Relaxed structures from a DFT study of Ru substituting for Sc at the coincidence interface of Al3Sc(111) with N-terminated wurtzite AlN(000-1)

They can include metastable forms and reference structures, such as a clean host or a free molecule. Learned potentials proposed many of the starting structures, and made any amorphous part.

A slab (Al133N52Sc27, net moment 6.4 μB), relaxed in r2SCAN with the first 42 atoms held:
212
Lattice="11.5584 0 0 -5.7792 10.0099 0 0 0 37.7" pbc="T T F"
N 8.093 0.797 13.529
N -0.288 1.554 13.53
Al 9.463 2.091 13.466
N 9.018 3.924 13.533
N 5.02 0.044 13.587
N 2.839 2.342 13.647
N 5.932 3.157 13.574
N 0.586 4.606 13.583
N 3.678 5.422 13.57
N 6.767 6.238 13.65
N -1.651 6.96 13.588
N 1.432 7.695 13.643
N 4.521 8.515 13.576
N -3.883 9.276 13.588
Al 3.24 0.523 14.183
Al 6.345 1.363 14.18
Al 1.031 2.829 14.208
Al 4.173 3.673 14.19
Al 7.252 4.425 14.202
Al -1.172 5.153 14.186
Al 1.919 5.875 14.188
Al 4.947 6.727 14.184
Al -3.413 7.491 14.183
Al -0.34 8.261 14.179
Al 2.761 9.023 14.195
Al 5.872 9.765 14.184
Al -2.12 7.066 16.731
Al -3.563 9.593 16.725
Al -0.656 9.577 16.728
Al 6.552 2.018 16.8
Al 0.74 2.106 16.828
Sc 3.612 2.074 16.824
Al 5.075 4.538 16.765
Al 7.989 4.525 16.83
Al -0.712 4.599 16.801
Al 2.209 4.629 16.763
Sc 6.587 7.032 16.822
Sc 0.801 7.121 16.827
Al 3.72 7.064 16.758
Al 2.271 9.589 16.826
Al 5.16 9.605 16.795
Sc 9.444 2.069 16.915
N 3.243 0.554 6.516
N 4.128 3.627 6.539
N -1.208 5.16 6.548
N 1.895 5.938 6.541
N 5.004 6.716 6.5
N -3.43 7.479 6.533
N -0.327 8.255 6.542
N 6.362 1.314 6.632
N 1.013 2.851 6.553
N 7.24 4.407 6.554
N 2.789 9.031 6.603
N 5.905 9.786 6.563
N 9.456 2.086 6.818
Al 2.753 2.305 6.832
Al 0.527 4.609 6.84
Al 6.725 6.223 6.847
Al 4.526 8.467 6.843
Al 4.999 0.094 6.851
Al 8.107 0.781 6.868
Al -0.301 1.614 6.875
Al 5.925 3.063 6.875
Al 9.06 3.907 6.872
Al 3.721 5.468 6.856
Al -1.637 6.904 6.86
Al 1.49 7.78 6.869
Al -3.826 9.318 6.86
Al 9.462 2.086 8.837
N 2.842 2.358 8.801
N 5.892 3.18 8.809
N 0.594 4.666 8.809
N 3.66 5.421 8.803
N 6.819 6.209 8.788
N -1.665 7.005 8.801
N 1.421 7.696 8.804
N 4.594 8.512 8.815
N -3.888 9.256 8.801
N -0.771 10.007 8.821
N -0.276 1.547 8.887
N 8.988 3.921 8.889
N 8.12 0.797 8.979
Al 3.242 0.545 9.209
Al 6.325 1.33 9.162
Al 1.057 2.867 9.198
Al -1.191 5.191 9.189
Al 5.021 6.715 9.203
Al 2.792 8.993 9.181
Al 4.122 3.643 9.291
Al 7.227 4.431 9.293
Al 1.893 5.929 9.293
Al -3.43 7.483 9.288
Al -0.326 8.25 9.297
Al 5.907 9.762 9.292
N 6.3 1.349 11.147
N 3.227 0.547 11.18
N 1.062 2.863 11.165
N 4.129 3.638 11.207
N 7.215 4.444 11.205
N -1.177 5.198 11.153
N 1.905 5.935 11.21
N 5.015 6.706 11.169
N -3.43 7.477 11.211
N -0.317 8.251 11.219
N 2.773 8.965 11.162
N 5.913 9.753 11.2
Al 8.088 0.781 11.442
N 9.474 2.102 11.454
Al 9.016 3.949 11.549
Al 5.012 0.053 11.636
Al -0.259 1.564 11.55
Al 0.579 4.637 11.645
Al 4.545 8.498 11.64
Al 2.816 2.343 11.66
Al 5.91 3.13 11.654
Al 3.685 5.431 11.652
Al 6.773 6.223 11.683
Al -1.645 6.963 11.66
Al 1.452 7.718 11.675
Al -3.872 9.276 11.662
Sc 0.806 0.429 19.223
Al 3.676 0.388 19.168
Sc 6.568 0.367 19.22
Al 9.471 0.384 19.203
Al -0.662 2.932 19.205
Al 2.207 2.934 19.171
Al 5.12 2.895 19.151
Al 7.976 2.897 19.205
Sc -2.148 5.419 19.224
Al 0.766 5.409 19.151
Sc 3.67 5.41 19.225
Al 6.544 5.381 19.172
Al -3.547 7.926 19.17
Al -0.683 7.912 19.167
Al 2.255 7.909 19.171
Al 5.121 7.923 19.151
Al 5.114 1.232 21.55
Sc -2.107 8.744 21.55
Al -0.653 1.238 21.568
Al 2.225 1.242 21.558
Al 8.006 1.233 21.564
Al -2.115 3.748 21.57
Al 3.667 3.745 21.557
Sc 6.548 3.733 21.557
Sc 0.782 3.753 21.55
Al -3.56 6.241 21.564
Al -0.671 6.244 21.554
Al 2.234 6.241 21.557
Al 5.117 6.24 21.564
Al -4.993 8.748 21.56
Al 0.785 8.74 21.552
Sc 3.678 8.739 21.552
Al 0.78 2.071 23.921
Sc 3.671 2.074 23.916
Al 6.564 2.082 23.932
Sc 9.453 2.074 23.934
Al -0.664 4.571 23.931
Al 2.23 4.577 23.922
Al 5.114 4.578 23.923
Al 8.003 4.572 23.93
Al -2.111 7.071 23.918
Sc 0.784 7.077 23.912
Al 3.68 7.07 23.916
Sc 6.564 7.074 23.943
Al -3.557 9.578 23.91
Al -0.659 9.584 23.913
Al 2.231 9.583 23.924
Al 5.12 9.581 23.919
Sc 0.781 0.396 26.278
Al 3.666 0.387 26.255
Sc 6.569 0.419 26.254
Al 9.463 0.417 26.311
Al -0.68 2.896 26.319
Al 2.235 2.894 26.289
Al 5.126 2.931 26.283
Al 8.002 2.917 26.326
Sc -2.105 5.403 26.288
Al 0.787 5.42 26.279
Sc 3.675 5.414 26.298
Al 6.568 5.382 26.317
Al -3.541 7.907 26.308
Al -0.671 7.915 26.257
Al 2.243 7.916 26.265
Al 5.122 7.912 26.305
Al 4.998 1.31 28.487
Al 0.79 8.654 28.481
Sc 0.795 3.745 28.6
Al -0.645 6.255 28.64
Al 2.194 1.216 28.687
Al 8.143 1.334 28.684
Al 3.662 3.787 28.709
Al -3.539 6.206 28.681
Al 2.247 6.241 28.684
Al 5.109 6.225 28.693
Al -4.975 8.747 28.669
Sc 3.659 8.748 28.655
Sc -2.055 8.771 28.684
Al -0.659 1.234 28.786
Al -2.08 3.738 28.8
Sc 6.536 3.712 28.788
Al 6.392 0.341 30.502
Sc 3.808 2 30.959
Al -0.468 4.675 31.026
Al -2.127 6.826 30.953
Al 3.699 7.025 31.029
Sc 6.579 6.996 31.01
Sc 0.783 7.275 30.951
Al 5.255 9.571 30.977
Al 0.847 2.034 31.054
Al 4.91 4.648 31.139
Al -3.649 9.584 31.085
Al 2.225 4.589 31.156

A slab (Al133N52RuSc26, net moment 6.4 μB), relaxed in r2SCAN with the first 42 atoms held:
212
Lattice="11.5584 0 0 -5.7792 10.0099 0 0 0 37.7" pbc="T T F"
N 8.093 0.797 13.529
N -0.288 1.554 13.53
Al 9.463 2.091 13.466
N 9.018 3.924 13.533
N 5.02 0.044 13.587
N 2.839 2.342 13.647
N 5.932 3.157 13.574
N 0.586 4.606 13.583
N 3.678 5.422 13.57
N 6.767 6.238 13.65
N -1.651 6.96 13.588
N 1.432 7.695 13.643
N 4.521 8.515 13.576
N -3.883 9.276 13.588
Al 3.24 0.523 14.183
Al 6.345 1.363 14.18
Al 1.031 2.829 14.208
Al 4.173 3.673 14.19
Al 7.252 4.425 14.202
Al -1.172 5.153 14.186
Al 1.919 5.875 14.188
Al 4.947 6.727 14.184
Al -3.413 7.491 14.183
Al -0.34 8.261 14.179
Al 2.761 9.023 14.195
Al 5.872 9.765 14.184
Al -2.12 7.066 16.731
Al -3.563 9.593 16.725
Al -0.656 9.577 16.728
Al 6.552 2.018 16.8
Al 0.74 2.106 16.828
Sc 3.612 2.074 16.824
Al 5.075 4.538 16.765
Al 7.989 4.525 16.83
Al -0.712 4.599 16.801
Al 2.209 4.629 16.763
Sc 6.587 7.032 16.822
Sc 0.801 7.121 16.827
Al 3.72 7.064 16.758
Al 2.271 9.589 16.826
Al 5.16 9.605 16.795
Sc 9.444 2.069 16.915
N 3.24 0.551 6.541
N 4.124 3.631 6.534
N 1.892 5.927 6.54
N 5.008 6.716 6.501
N -3.432 7.481 6.542
N -0.328 8.248 6.52
N 6.351 1.312 6.553
N 0.998 2.846 6.589
N 7.237 4.399 6.554
N -1.214 5.17 6.566
N 2.786 9.017 6.559
N 5.895 9.795 6.614
Al 5.07 0.016 6.835
N 9.461 2.09 6.814
Al 0.519 4.604 6.849
Al -1.601 6.952 6.842
Al 4.616 8.488 6.845
Al 8.087 0.833 6.873
Al -0.296 1.562 6.859
Al 2.733 2.363 6.863
Al 5.918 3.054 6.857
Al 9.06 3.909 6.875
Al 3.721 5.473 6.853
Al 6.728 6.217 6.851
Al 1.394 7.744 6.859
Al -3.928 9.295 6.877
N 4.981 0.037 8.81
Al 9.452 2.083 8.832
N 2.842 2.329 8.798
N 5.895 3.166 8.797
N 0.59 4.684 8.816
N 3.657 5.402 8.8
N 6.806 6.215 8.793
N -1.682 6.985 8.814
N 1.465 7.715 8.797
N 4.523 8.494 8.816
N -3.842 9.263 8.815
N 8.104 0.757 8.888
N 8.976 3.917 8.888
N -0.307 1.581 8.965
Al 6.319 1.326 9.183
Al 1.042 2.874 9.186
Al -1.202 5.192 9.195
Al 5 6.709 9.203
Al -0.334 8.254 9.205
Al 5.893 9.767 9.172
Al 3.244 0.541 9.295
Al 4.125 3.63 9.287
Al 7.218 4.434 9.29
Al 1.899 5.936 9.291
Al -3.424 7.479 9.295
Al 2.779 8.988 9.296
N 6.309 1.343 11.149
N 3.227 0.55 11.217
N 1.07 2.87 11.162
N 4.128 3.632 11.203
N 7.208 4.443 11.202
N -1.182 5.19 11.159
N 1.904 5.939 11.21
N 5.007 6.704 11.169
N -3.436 7.475 11.218
N -0.317 8.253 11.18
N 2.762 8.981 11.209
N 5.908 9.738 11.151
Al 8.073 0.78 11.544
Al -0.273 1.557 11.461
N 9.448 2.096 11.456
Al 5.015 0.04 11.64
Al 9.009 3.947 11.551
Al 0.578 4.636 11.643
Al -1.644 6.965 11.643
Al 4.556 8.501 11.639
Al 2.809 2.349 11.678
Al 5.908 3.13 11.656
Al 3.682 5.429 11.652
Al 6.768 6.224 11.681
Al 1.436 7.714 11.679
Al -3.891 9.273 11.657
Al 0.766 5.407 19.15
Sc 0.805 0.428 19.22
Al 3.677 0.388 19.167
Sc 6.568 0.366 19.222
Al 9.47 0.384 19.204
Al -0.661 2.932 19.204
Al 2.207 2.933 19.17
Al 5.12 2.894 19.15
Al 7.976 2.896 19.206
Sc -2.147 5.419 19.228
Sc 3.67 5.41 19.224
Al 6.544 5.381 19.171
Al -3.547 7.925 19.169
Al -0.683 7.912 19.167
Al 2.255 7.91 19.171
Al 5.121 7.923 19.151
Sc 0.782 3.752 21.549
Sc -2.108 8.745 21.544
Al -0.656 1.239 21.564
Al 2.225 1.24 21.553
Al 5.117 1.229 21.552
Al 8.003 1.23 21.571
Al -2.115 3.748 21.574
Al 3.668 3.745 21.556
Sc 6.547 3.734 21.557
Al -3.558 6.241 21.564
Al -0.671 6.246 21.559
Al 2.231 6.245 21.558
Al 5.114 6.238 21.562
Al -4.994 8.747 21.554
Al 0.785 8.742 21.559
Sc 3.678 8.738 21.556
Al 0.776 2.069 23.91
Sc 3.672 2.078 23.907
Al 6.569 2.073 23.937
Sc 9.456 2.071 23.934
Al -0.665 4.573 23.932
Al 2.232 4.581 23.916
Al 5.118 4.575 23.931
Al 8.008 4.572 23.934
Al -2.106 7.071 23.92
Sc 0.79 7.077 23.921
Al 3.673 7.075 23.931
Sc 6.557 7.074 23.93
Al -3.556 9.577 23.906
Al -0.651 9.585 23.911
Al 2.231 9.581 23.938
Al 5.113 9.577 23.923
Al 3.674 0.412 26.241
Sc 0.774 0.386 26.257
Sc 6.557 0.422 26.292
Al 9.448 0.41 26.346
Al -0.691 2.89 26.308
Al 2.21 2.905 26.251
Al 5.115 2.908 26.295
Al 8.014 2.901 26.317
Sc -2.093 5.405 26.307
Al 0.782 5.418 26.277
Sc 3.67 5.408 26.293
Al 6.573 5.397 26.298
Al -3.554 7.892 26.269
Al -0.643 7.926 26.262
Al 2.226 7.924 26.319
Al 5.115 7.9 26.317
Sc -2.101 8.77 28.538
Al 2.159 1.205 28.558
Sc 0.765 3.741 28.58
Al 3.663 3.738 28.649
Al 5.123 1.273 28.681
Sc 6.579 3.744 28.686
Al -3.479 6.203 28.707
Al 2.247 6.221 28.7
Al 5.125 6.167 28.693
Al -0.612 6.315 28.65
Al -4.97 8.714 28.66
Sc 3.677 8.693 28.727
Al 0.785 8.877 28.718
Al -0.697 1.216 28.783
Al 8.053 1.274 28.759
Al -2.099 3.7 28.844
Ru 3.459 1.975 30.457
Al 0.915 1.988 30.939
Al -0.526 4.76 30.964
Al 3.757 6.789 31.023
Sc 6.626 6.907 31.008
Al -1.998 7.193 31.028
Sc 0.866 7.26 31.009
Al -3.512 9.638 31.037
Al 5.362 9.555 30.982
Al 4.952 4.302 31.068
Al 2.249 4.43 31.054
Al -0.787 9.856 31.052

A slab (Al133N52RuSc26, net moment 4.4 μB), relaxed in r2SCAN with the first 42 atoms held:
212
Lattice="11.5584 0 0 -5.7792 10.0099 0 0 0 37.7" pbc="T T F"
N 8.093 0.797 13.529
N -0.288 1.554 13.53
Al 9.463 2.091 13.466
N 9.018 3.924 13.533
N 5.02 0.044 13.587
N 2.839 2.342 13.647
N 5.932 3.157 13.574
N 0.586 4.606 13.583
N 3.678 5.422 13.57
N 6.767 6.238 13.65
N -1.651 6.96 13.588
N 1.432 7.695 13.643
N 4.521 8.515 13.576
N -3.883 9.276 13.588
Al 3.24 0.523 14.183
Al 6.345 1.363 14.18
Al 1.031 2.829 14.208
Al 4.173 3.673 14.19
Al 7.252 4.425 14.202
Al -1.172 5.153 14.186
Al 1.919 5.875 14.188
Al 4.947 6.727 14.184
Al -3.413 7.491 14.183
Al -0.34 8.261 14.179
Al 2.761 9.023 14.195
Al 5.872 9.765 14.184
Al -2.12 7.066 16.731
Al -3.563 9.593 16.725
Al -0.656 9.577 16.728
Al 6.552 2.018 16.8
Al 0.74 2.106 16.828
Sc 3.612 2.074 16.824
Al 5.075 4.538 16.765
Al 7.989 4.525 16.83
Al -0.712 4.599 16.801
Al 2.209 4.629 16.763
Sc 6.587 7.032 16.822
Sc 0.801 7.121 16.827
Al 3.72 7.064 16.758
Al 2.271 9.589 16.826
Al 5.16 9.605 16.795
Sc 9.444 2.069 16.915
Ru 1.521 1.043 5.292
N 3.053 0.619 6.245
N -5.543 9.945 6.337
N 1.026 2.695 6.353
N 4.157 3.668 6.509
N 1.921 5.923 6.506
N 5.041 6.748 6.503
N -3.406 7.446 6.523
N -0.328 8.237 6.508
N 6.343 1.329 6.61
N 7.242 4.403 6.587
N -1.201 5.136 6.566
N 2.792 9.049 6.607
Al 0.532 4.638 6.79
Al 3.773 5.442 6.828
Al 6.79 6.251 6.841
Al -1.643 6.937 6.819
Al 1.45 7.786 6.83
Al 4.525 8.482 6.796
Al -0.649 10.005 6.834
Al 8.088 0.795 6.901
N 9.434 2.092 6.882
Al 5.873 3.093 6.864
Al 9.049 3.911 6.93
Al 2.881 2.508 6.961
Al -3.874 9.107 6.965
Al -0.389 1.596 7.053
N 0.637 4.596 8.736
N 4.938 0.035 8.76
N 2.807 2.33 8.819
N 5.917 3.167 8.832
N 3.669 5.46 8.804
N 6.797 6.193 8.813
N -1.638 6.967 8.827
N 1.446 7.686 8.79
N 4.635 8.552 8.756
N -3.871 9.295 8.825
N -0.281 1.574 8.947
N 8.987 3.93 8.934
N 8.09 0.786 8.992
Al 9.419 2.099 8.976
Al 6.297 1.339 9.174
Al 4.146 3.672 9.233
Al -1.167 5.182 9.173
Al 5.027 6.734 9.196
Al -3.407 7.448 9.228
Al -0.328 8.245 9.207
Al 2.803 8.982 9.15
Al 3.232 0.548 9.32
Al 1.059 2.86 9.324
Al 7.215 4.435 9.312
Al 1.909 5.927 9.27
Al -5.638 9.773 9.327
N -1.151 5.187 11.15
N 2.787 8.96 11.148
N 3.23 0.552 11.224
N 6.288 1.338 11.152
N 1.07 2.864 11.216
N 4.126 3.641 11.181
N 7.217 4.445 11.225
N 1.897 5.926 11.195
N 5.012 6.722 11.17
N -3.425 7.479 11.19
N -0.31 8.268 11.178
N 5.917 9.752 11.215
Al 8.077 0.764 11.439
N 9.472 2.097 11.418
Al 9.02 3.96 11.541
Al -0.258 1.557 11.577
Al 5.907 3.131 11.645
Al 3.686 5.436 11.636
Al -1.633 6.968 11.62
Al 1.45 7.719 11.646
Al 5.022 0.041 11.658
Al 2.836 2.356 11.695
Al 0.584 4.648 11.677
Al 6.775 6.231 11.667
Al 4.543 8.495 11.656
Al -3.868 9.258 11.675
Sc 0.805 0.429 19.22
Al 3.676 0.389 19.167
Sc 6.568 0.367 19.223
Al 9.471 0.385 19.203
Al -0.662 2.933 19.204
Al 2.207 2.935 19.169
Al 5.119 2.896 19.15
Al 7.976 2.897 19.205
Sc -2.147 5.421 19.224
Al 0.766 5.41 19.151
Sc 3.669 5.411 19.224
Al 6.543 5.381 19.173
Al -3.548 7.925 19.17
Al -0.683 7.912 19.168
Al 2.255 7.91 19.171
Al 5.121 7.923 19.151
Sc 0.782 3.751 21.547
Sc -2.107 8.746 21.546
Al -0.653 1.238 21.567
Al 2.223 1.241 21.556
Al 5.115 1.232 21.553
Al 8.003 1.231 21.57
Al -2.115 3.747 21.568
Al 3.666 3.747 21.556
Sc 6.548 3.732 21.557
Al -3.561 6.242 21.563
Al -0.67 6.245 21.556
Al 2.234 6.242 21.561
Al 5.116 6.24 21.564
Al -4.994 8.747 21.558
Al 0.785 8.739 21.556
Sc 3.677 8.741 21.552
Al 0.779 2.071 23.92
Sc 3.666 2.079 23.911
Al 6.564 2.082 23.936
Sc 9.456 2.074 23.935
Al -0.659 4.572 23.928
Al 2.231 4.582 23.92
Al 5.113 4.58 23.923
Al 8.001 4.572 23.924
Al -2.108 7.077 23.914
Sc 0.788 7.078 23.925
Al 3.673 7.077 23.925
Sc 6.558 7.074 23.944
Al -3.561 9.579 23.904
Al -0.655 9.587 23.913
Al 2.234 9.58 23.938
Al 5.12 9.581 23.918
Al 3.665 0.385 26.232
Sc 0.779 0.392 26.284
Sc 6.57 0.42 26.283
Al 9.46 0.411 26.315
Al -0.683 2.896 26.323
Al 2.234 2.896 26.289
Al 5.13 2.938 26.267
Al 8.007 2.919 26.319
Sc -2.104 5.406 26.262
Al 0.785 5.417 26.287
Sc 3.662 5.419 26.306
Al 6.567 5.378 26.312
Al -3.545 7.897 26.292
Al -0.651 7.918 26.269
Al 2.22 7.913 26.312
Al 5.107 7.908 26.309
Al 4.979 1.324 28.447
Sc 0.798 3.723 28.599
Al -0.635 6.295 28.61
Al 0.791 8.633 28.622
Sc -2.072 8.787 28.622
Al 2.21 1.203 28.659
Al 8.187 1.36 28.666
Al 3.662 3.79 28.712
Al -3.532 6.201 28.657
Al 5.121 6.208 28.678
Al -4.971 8.731 28.672
Sc 3.663 8.745 28.666
Al -0.653 1.24 28.838
Sc 6.538 3.697 28.788
Al -2.054 3.773 28.814
Al 2.172 6.247 28.835
Al 6.452 0.53 30.453
Sc 3.861 1.937 30.94
Al -2.103 6.895 30.915
Al 0.95 1.938 31.02
Al -0.236 5.07 30.951
Sc 6.621 6.93 31.012
Al 3.763 6.996 30.96
Al 5.288 9.505 30.989
Al 2.295 4.433 31.121
Al -3.594 9.491 31.064
Al 4.926 4.613 31.175

A slab (Al133N52Sc27, net moment 6.4 μB), relaxed in r2SCAN with the first 42 atoms held:
212
Lattice="11.5584 0 0 -5.7792 10.0099 0 0 0 37.7" pbc="T T F"
N 8.093 0.797 13.529
N -0.288 1.554 13.53
Al 9.463 2.091 13.466
N 9.018 3.924 13.533
N 5.02 0.044 13.587
N 2.839 2.342 13.647
N 5.932 3.157 13.574
N 0.586 4.606 13.583
N 3.678 5.422 13.57
N 6.767 6.238 13.65
N -1.651 6.96 13.588
N 1.432 7.695 13.643
N 4.521 8.515 13.576
N -3.883 9.276 13.588
Al 3.24 0.523 14.183
Al 6.345 1.363 14.18
Al 1.031 2.829 14.208
Al 4.173 3.673 14.19
Al 7.252 4.425 14.202
Al -1.172 5.153 14.186
Al 1.919 5.875 14.188
Al 4.947 6.727 14.184
Al -3.413 7.491 14.183
Al -0.34 8.261 14.179
Al 2.761 9.023 14.195
Al 5.872 9.765 14.184
Al -2.12 7.066 16.731
Al -3.563 9.593 16.725
Al -0.656 9.577 16.728
Al 6.552 2.018 16.8
Al 0.74 2.106 16.828
Sc 3.612 2.074 16.824
Al 5.075 4.538 16.765
Al 7.989 4.525 16.83
Al -0.712 4.599 16.801
Al 2.209 4.629 16.763
Sc 6.587 7.032 16.822
Sc 0.801 7.121 16.827
Al 3.72 7.064 16.758
Al 2.271 9.589 16.826
Al 5.16 9.605 16.795
Sc 9.444 2.069 16.915
N 3.236 0.548 6.542
N 4.133 3.631 6.502
N -1.219 5.17 6.548
N 1.903 5.939 6.535
N 5.007 6.724 6.54
N -3.431 7.486 6.519
N -0.323 8.245 6.543
N 6.356 1.324 6.614
N 1.012 2.859 6.554
N 7.236 4.405 6.559
N 2.786 9.039 6.59
N -5.654 9.792 6.579
N 9.458 2.088 6.814
Al 5.864 3.085 6.844
Al -1.701 6.927 6.835
Al -3.916 9.236 6.844
Al 5.056 0.071 6.878
Al 8.101 0.792 6.861
Al -0.324 1.526 6.878
Al 2.84 2.391 6.851
Al 9.057 3.907 6.872
Al 0.505 4.675 6.857
Al 3.7 5.367 6.853
Al 6.83 6.247 6.858
Al 1.5 7.778 6.865
Al 4.547 8.574 6.853
N 4.986 0.013 8.816
Al 9.457 2.101 8.834
N 2.8 2.324 8.793
N 5.916 3.163 8.816
N 0.614 4.639 8.797
N 3.67 5.458 8.8
N 6.769 6.201 8.796
N -1.638 6.993 8.81
N 1.417 7.701 8.801
N 4.58 8.472 8.819
N -3.845 9.289 8.816
N -0.276 1.598 8.891
N 8.983 3.932 8.886
N 8.124 0.793 8.965
Al 6.333 1.34 9.173
Al 4.131 3.641 9.202
Al -1.189 5.192 9.186
Al -3.422 7.488 9.207
Al 2.789 8.988 9.189
Al -5.639 9.772 9.186
Al 3.232 0.542 9.295
Al 1.052 2.86 9.29
Al 7.216 4.427 9.295
Al 1.901 5.938 9.289
Al 5.012 6.713 9.292
Al -0.333 8.246 9.296
N 3.234 0.554 11.217
N 6.302 1.342 11.151
N 1.066 2.864 11.203
N 4.124 3.637 11.166
N 7.218 4.445 11.209
N -1.17 5.192 11.151
N 1.902 5.934 11.205
N 5.013 6.705 11.21
N -3.432 7.474 11.181
N -0.316 8.257 11.218
N 2.772 8.967 11.164
N 5.908 9.755 11.155
Al 8.087 0.779 11.461
Al -0.263 1.551 11.547
N 9.472 2.1 11.455
Al 9.017 3.948 11.548
Al 5.905 3.132 11.638
Al -1.651 6.964 11.642
Al 4.55 8.509 11.637
Al -3.883 9.268 11.642
Al 5.019 0.051 11.655
Al 2.828 2.352 11.68
Al 0.578 4.643 11.662
Al 3.682 5.42 11.652
Al 6.784 6.226 11.682
Al 1.451 7.719 11.676
Sc 0.806 0.429 19.223
Al 3.676 0.388 19.168
Sc 6.568 0.367 19.22
Al 9.471 0.384 19.203
Al -0.662 2.932 19.205
Al 2.207 2.934 19.17
Al 5.119 2.895 19.151
Al 7.976 2.897 19.205
Sc -2.147 5.419 19.224
Al 0.766 5.409 19.151
Sc 3.67 5.41 19.225
Al 6.544 5.381 19.172
Al -3.547 7.926 19.17
Al -0.683 7.912 19.167
Al 2.255 7.909 19.171
Al 5.121 7.923 19.151
Al 5.114 1.232 21.55
Sc 0.782 3.753 21.55
Sc -2.106 8.744 21.55
Al -0.653 1.238 21.568
Al 2.225 1.242 21.558
Al 8.006 1.233 21.564
Al -2.115 3.748 21.57
Al 3.667 3.745 21.557
Sc 6.548 3.733 21.557
Al -3.56 6.241 21.564
Al -0.671 6.244 21.554
Al 2.234 6.242 21.557
Al 5.117 6.24 21.563
Al -4.993 8.748 21.56
Al 0.785 8.74 21.552
Sc 3.677 8.739 21.552
Al 0.78 2.071 23.921
Sc 3.671 2.074 23.916
Al 6.564 2.082 23.932
Sc 9.453 2.074 23.934
Al -0.664 4.571 23.931
Al 2.23 4.577 23.922
Al 5.114 4.578 23.923
Al 8.003 4.572 23.93
Al -2.111 7.071 23.918
Sc 0.784 7.077 23.912
Al 3.68 7.07 23.916
Sc 6.564 7.074 23.942
Al -3.557 9.578 23.91
Al -0.659 9.584 23.913
Al 2.231 9.583 23.923
Al 5.12 9.581 23.919
Sc 0.781 0.396 26.278
Al 3.666 0.387 26.254
Sc 6.569 0.419 26.254
Al 9.463 0.417 26.311
Al -0.68 2.896 26.319
Al 2.235 2.894 26.289
Al 5.126 2.931 26.283
Al 8.002 2.917 26.326
Sc -2.105 5.403 26.288
Al 0.787 5.42 26.279
Sc 3.675 5.414 26.298
Al 6.568 5.382 26.317
Al -3.541 7.907 26.308
Al -0.671 7.916 26.257
Al 2.243 7.916 26.265
Al 5.122 7.912 26.305
Al 4.997 1.31 28.487
Al 0.79 8.654 28.481
Sc 0.795 3.745 28.6
Al -0.645 6.255 28.639
Al 2.194 1.216 28.687
Al 8.143 1.334 28.684
Al 3.662 3.788 28.709
Al -3.539 6.206 28.681
Al 2.247 6.241 28.684
Al 5.11 6.225 28.693
Al -4.975 8.747 28.669
Sc 3.659 8.748 28.655
Sc -2.055 8.771 28.684
Al -0.659 1.234 28.785
Al -2.08 3.738 28.8
Sc 6.536 3.712 28.788
Al 6.392 0.342 30.501
Sc 3.808 2 30.959
Al -0.468 4.675 31.026
Al -2.127 6.825 30.953
Al 3.699 7.025 31.029
Sc 6.579 6.996 31.009
Sc 0.783 7.275 30.951
Al 5.255 9.571 30.977
Al 0.847 2.034 31.054
Al 4.91 4.648 31.139
Al -3.65 9.584 31.084
Al 2.225 4.59 31.157
